Within PBEsol+SOC, GaLa2Sn (Amm2, #38) (using the Sr2GaSn cell parameters) is found to have an electronic density of states near the Fermi level (within about 0.2 eV) of 1.089 states/eV per atom and a ⟨vF⟩ of 2.245 10⁵ m/s.
ZrTiSi4 (Amm2) was studied in PBEsol, where its electron-phonon interaction constant lambda equals 0.170 and its mean free path le of conduction electrons at room temperature equals 14.81 nm.